First-principles data

Within r2SCAN, VNi$_4$Zn (C2/m, #12) is found to have a vanadium electric field gradient (V$_{zz}$) of -0.44 ×10²¹ V/m², an electric field gradient asymmetry η at the vanadium nucleus of 0.71, a magnitude of C$_Q$(V) of 0.548 MHz, a frequency of the uppermost V NQR line of 0.111 MHz, a zinc electric field gradient (V$_{zz}$) of 2.67 ×10²¹ V/m² and an electric field gradient asymmetry η at the zinc nucleus of 0.22.

Within r²SCAN+U, NaV3(SO4)2(OH)6 (R-3m) is found to have an average volume of sodium atoms by Bader partitioning of 9.8 Å3, an average volume of vanadium atoms by Bader partitioning of 8.0 Å3, an average volume of hydrogen atoms by Bader partitioning of 1.8 Å3, an average volume of sulfur atoms by Bader partitioning of 3.5 Å3 and an average volume of oxygen atoms by Bader partitioning of 14.8 Å3.

Within r²SCAN shifted to the HSE06 gap, CsMgCoH$_6$ (P312, #149) is found to have a static refractive index n(0) of 1.77, a high-frequency dielectric constant of 3.15, a n(589 nm) of 1.81, a long-wavelength birefringence of 0.006, an optical birefringence at 589 nm of 0.009 and a ν$_d$ of 29.

SrAg2InGa (Imm2) was studied in r2SCAN, where its modulus of rigidity equals 18.1 GPa, its Young's modulus E equals 49.1 GPa, its Poisson's ratio (μ) equals 0.36, its density ρ equals 6.86 g/cm³, its inverse volume compressibility equals 56.5 GPa and its Ranganathan–Ostoja-Starzewski anisotropy index equals 0.84.